* rhombohedral ZnSnF₆ (R-3, no. 148), In_Sn, 1 in 4: r2SCAN unit-cell edge length a 5.141 Å, c 13.92 Å, average distance from the dopant site to its 6 nearest neighbors 2.071 Å, change in average atomic volume -0.031 %
* PtPd3P (C2/m), Zn substituting for Pt, 1 in 6: r2SCAN unit-cell edge length a 7.865 Å, lattice constant b 7.797 Å, c 5.304 Å, average distance from the dopant site to its 2 nearest neighbors 2.639 Å, change in average atomic volume -0.015 %
* orthorhombic La₂Pd₃AuSb₄ (C222, no. 21), Si_Sb (site 2 of 3), 1 in 12: r2SCAN unit-cell edge length a 6.639 Å, lattice constant b 6.646 Å, c 10.44 Å, average distance from the dopant site to its 4 nearest neighbors 2.441 Å, change in average atomic volume -1.775 %
* hexagonal Pd₂InSb (P-6m2, no. 187), Bi_Sb, 1 in 8: r2SCAN unit-cell edge length a 4.116 Å, c 5.547 Å, average distance from the dopant site to its 6 nearest neighbors 2.822 Å, change in average atomic volume 0.618 %
* orthorhombic W₂C, Cr_W, 1 in 16: r2SCAN unit-cell edge length a 4.703 Å, lattice constant b 6.049 Å, c 5.186 Å, average distance from the dopant site to its 3 nearest neighbors 2.029 Å, change in average atomic volume -1.174 %
* stannite Cu₂CdGeSe₄, Hg_Cd, 1 in 5: r2SCAN unit-cell edge length a 5.776 Å, c 11.08 Å, average distance from the dopant site to its 4 nearest neighbors 2.683 Å, change in average atomic volume 0.127 %
* G-phase Ti₆Co₇Al₁₆, Rh_Co (site 1 of 2), 1 in 7: PBEsol unit-cell edge length a 11.72 Å, average distance from the dopant site to its 8 nearest neighbors 2.466 Å, change in average atomic volume 1.526 %
* monoclinic NiSe₂O₅ (C2/c, no. 15), Ga_Ni, 1 in 4: r2SCAN unit-cell edge length a 7.936 Å, lattice constant b 10.32 Å, c 5.827 Å, average distance from the dopant site to its 6 nearest neighbors 1.995 Å, change in average atomic volume -0.252 %